First-principles data

Calculations on the attack of aqueous HF2⁻ on the SiGeSn cluster model Si(SiH3)(SnH3)(OH)-SiH3 with cleavage of the Si–Si bond (3 further explicit waters, etchant at 1 mol/L, associative path) with r²SCAN-D4/SMD//B3LYP-D4 (remark: this method missed its lab check) yield a largest free energy barrier at 25 °C measured from the reactants or any preceding minimum of 70.3 kJ/mol and a decadic logarithm of the Eyring–Polanyi rate per bond in s⁻¹ at 25 °C with etchant at 1 mol dm⁻³ of 0.5.
With r²SCAN, we obtain for the Si–Sc complex (SiC–ScSi) in 4H-SiC (4H polytype, charge +3, Cs symmetry, local vibrational mode: the 2nd highest of 3, mostly of atoms other than the defect's Si, in a phonon gap) (remark: its lab check passed, but had no case like this) an ω_harm of 696 cm^-1.
With rev-vdW-DF2, we obtain for an ordered monolayer of the carboxylic acid C11H5F17O2 (R-COOH → RCOO* + ½ H2, R = 1H,1H,2H,2H-perfluorodecyl) on clean Pt(111) (2.5 molecules per nm², 1 per cell) (remark: this kind of calculation missed its lab check) a molecular layer thickness, taken as the vertical distance from the uncoated surface's top atom to the layer's top atom, H not counted of 12.1 angstrom.
Calculations on SiH3Cl* → SiH3* + Cl* on Ni/Si-terminated NiSi(111) with 1.3 iPr-amd per nm² (1.54 nm² cell, iPr-amd: N,N'-diisopropylacetamidinate) with harmonic transition-state theory on RPBE//rev-vdW-DF2 (remark: an adsorbed state may be short-lived; only an estimate, as no saddle converged; the reactant is unbound in this method, so this means little) yield a log10(k1/s⁻¹), forward step, T = 200 °C of 2.2, a log10(k1/s⁻¹), forward step, T = 300 °C of 3.8 and a log10(k1/s⁻¹), forward step, T = 400 °C of 5.0.
Calculations on an In atom (bonded to 4 O at 2.17 to 2.31 Å and 1 Zn at 2.65 Å; 1.9 Å from the defect's centre; 1.4 Å into the amorphous In3GaZn2O8 from the interface) at an O vacancy (charge 0; 0.4 Å into the amorphous HfO2 from the interface) in a stack of amorphous HfO2 on amorphous In3GaZn2O8 with HSE06 ΔSCF (remark: atoms' shifts narrowly missed their lab check; one small model of the interface) yield a change in the same atom's In 3d binding energy on introducing the defect of -0.75 eV.
With ωB97X-D3(BJ), we obtain for gaseous Sc(allyl)3⁺ (doublet, cation of: tris(allyl)scandium) a net Hirshfeld charge on the Sc atom of 0.50 e, a least positive Hirshfeld charge on one allyl ligand of 0.03 e, a most positive Hirshfeld charge on one allyl ligand of 0.42 e, a Hirshfeld atomic spin population of scandium of 0.09, a lowest Hirshfeld spin population on one allyl ligand of 0.01 and a highest Hirshfeld spin population on one allyl ligand of 0.89.
With HISS, we obtain for As on Si's site next to C on O's site in alpha-quartz SiO2 [P3221] (net spin 2 μB at charge +3 and 1 μB at charge +2, in a metastable form at charge +2) (remark: it has rearranged away from the named sites; one charge is never the lowest (negative U); the same atoms are lower as another defect; the spin is unsure; the pair isn't bound at some charges; an unsure charge correction; this method missed its lab check) an E(+3/+2) - E_VBM of 1.52 eV and an E_CBM - E(+3/+2) of 7.45 eV.
With r²SCAN ΔSCF on r²SCAN+rVV10 geometries, we obtain for an F atom (in a molecule with no bond to the surface; bonded to Cl; F-Cl 1.60 Å) of intact adsorbed ClF3 on F-terminated m-HfO2(-111) (18.3 F nm⁻²) (coverage 0.76 per nm²) (remark: its lab check passed, but had no case like this; the surface is metastable, as it has a lower form; partly dissociated, with a bond stretched by over 18%; a bond of the surface opens; less sure, as electrons probably drifted into a level that the hole pulls down) a F 1s core-level binding energy (CLBE, from the surface's pre-adsorption vacuum level, aligned to one measured peak) of 694.54 eV.
With rev-vdW-DF2, we obtain for the surface reaction SiBr2(a) → SiBr(a) + Br(a) on the Si termination of HfSi(210) (unit cell axes b < c < a) a stretched Si-Br bond length in the TS geometry (bond breaking) of 3.16 angstrom, an abs(ν_imag) at the TS, rigid slab of 72 cm^-1, a net Bader charge of the adsorbate at the transition state of -0.88 e and a ZPE correction to the forward barrier of -0.01 eV.
Calculations on the reaction Ru(chd)(CO)3* → Ru(chd)(CO)2* + CO* on Ru(0001) precovered with 7.5 CO per nm² (1.59 nm² cell, chd: 1,3-cyclohexadiene) with RPBE//rev-vdW-DF2 (remark: the reactant is unbound in this method, so this means little) yield a barrier height from the adsorbed reactant to the transition state of 0.29 eV.
With r²SCAN+rVV10, we obtain for a 4-atom Mg cluster on bare Ge(100), with buckled dimers (p(2×2)) (lowest form found, unreacted with the surface) (remark: this method missed its lab check; an atom lies within the surface; the flat form isn't level) an average adatom–adatom binding energy per atom of the cluster, isolated-adatom reference (positive = attractive) of 0.12 eV, an E/atom above the bulk metal of -0.24 eV, a cohesive energy per atom of the adsorbed cluster, including its bonding to the surface, vs. free atoms (positive = bound) of 2.05 eV and a fragmentation energy into adsorbed clusters of 2 and 2 atoms of 0.31 eV.
Calculations on gaseous Nb(SiH3)F4 (name: tetrafluoro(silyl)niobium) with binary-encounter-Bethe (BEB) theory on G0W0 levels//ωB97X-D3(BJ) (remark: not checked against measurements) yield a total electron-impact ionization cross section Q_ion(100 eV) of 12.9 Å², a total electron-impact ionization cross section Q_ion(200 eV) of 11.1 Å², a total electron-impact ionization cross section Q_ion(500 eV) of 7.00 Å² and a total electron-impact ionization cross section Q_ion(1000 eV) of 4.38 Å².
Calculations on the elementary step RhF6* + Si* ⟶ RhF5* + SiF* on Si-precovered Rh(111) at 9.9 Si per nm² (1.01 nm² cell) with RPBE//rev-vdW-DF2 (remark: an adsorbed state may be short-lived; it may split as it lands; the surface itself rearranges; only an estimate, as no saddle converged) yield an activation energy relative to the separately adsorbed reactants of 0.48 eV.
With HSE, we obtain for substitutional F on the S site in a freestanding puckered GeS monolayer (remark: such sites, shapes and spins missed their lab check) a M_tot (spin only, q = -1) of 0.0 μB, a nearest-neighbor F–Ge distance in charge state -1 of 1.79 angstrom and a F Bader charge, charge state -1 of -0.78 e.
With LAK on r²SCAN geometries, we obtain for an O atom (bonded to 2 In and 2 Zn; 2.84 Å from the defect) at an O vacancy holding one H (charge -1; as H on metal; the missing O was bonded to 2 In and 2 Zn; nearest metals Zn at 1.9 Å, In at 2.1 Å, Zn at 2.4 Å, In at 2.5 Å and Zn at 2.9 Å) in amorphous InZnO_x (In/Zn = 1/2) (remark: such values missed their lab check; a learned potential made the glass; it may ionize in a larger cell; metals trap two of the electrons, and in HSE06 such forms are almost never as stable as charge +1; includes a lasting rearrangement of the glass) a ¹⁷O quadrupole coupling constant (C_Q) of -2.01 MHz.
Calculations on BaSnO3 [Pm-3m] (cubic perovskite structure, in tension along [100], other stresses relaxed) with r²SCAN (remark: past the first instability in r2SCAN) yield a stored elastic energy at 22.5% elongation of 274.8 meV/atom, a stored elastic energy at 25% elongation of 316.3 meV/atom, a stored elastic energy at 27.5% elongation of 357.2 meV/atom and a stored elastic energy at 30% elongation of 397.1 meV/atom.